Simulation summary

[DFT-r2SCAN] BaS2 (Cmcm), (001) surface, 15.0 Å film: electron affinity = 2.77 eV
[DFT-PBE] quartz (silica) (P3_221), (0001) slab, film thickness 7.4 Å: electron affinity = 4.97 eV [experimental value: SiO2 (phase not stated): electron affinity 0.9 eV]
[DFT (LDA)] Cd3ZnSe4 (P3m1), (11-20) surface, 6.3 Å film: electron affinity = 4.15 eV
[PBE+D4] zinc-blende aluminum arsenide, (110) slab, film thickness 12.2 Å: electron affinity = 4.29 eV [experimental value: AlAs (F-43m): electron affinity 3.5 eV (approximate value)]
[r2SCAN+rVV10] Al4P2AsSb (R3m), (11-20) slab, film thickness 8.0 Å: electron affinity = 4.21 eV
[DFT (LDA)] Ga2TeSe (P3m1), sheet, 2 layers (remark: doubtful): electron affinity = 4.25 eV
[r2SCAN+D3(BJ)-ATM] GeSi2C2Sn (P3m1), (11-20) slab, film thickness 3.5 Å: electron affinity = 4.07 eV
[DFT-PBE] Cs2AgGaF6 (Fm-3m), (110) slab, film thickness 12.7 Å: electron affinity = 3.73 eV
[DFT-PBEsol] zinc-blende HgSe (F-43m), (110) surface, 10.9 Å film: electron affinity = 4.94 eV
[DFT-PBE] GaAlO3 (R-3), (0001) slab, film thickness 17.7 Å: electron affinity = 2.85 eV
[DFT-PBEsol] Hg2SSe (P3m1), (11-20) slab, film thickness 6.4 Å: electron affinity = 4.45 eV
[DFT-PBE] Ge2Bi2InGaSe8, sheet (remark: doubtful): electron affinity = 4.97 eV